[PBEsol] Sm2CdGe2 in P4/mbm: direction-averaged CLTE (PBEsol, full QHA, T = 300 K) = 14.3 ppm/°C, proportion of the expansion from γ > 0 modes offset by γ < 0 modes at room temperature in PBEsol = 0.0 %